DFT results

## Mg5ZnO6 (P31m)
PBE results
excess enthalpy over a mechanical mixture of P63mc ZnO and P63mc MgO: -4.025 meV per atom

## Mg2ZnO3 (Cmc21)
LDA results
remark: doubtful: it includes the strain energy of another functional's geometry
excess enthalpy over a mechanical mixture of P63mc ZnO and P63mc MgO: -5.594 meV per atom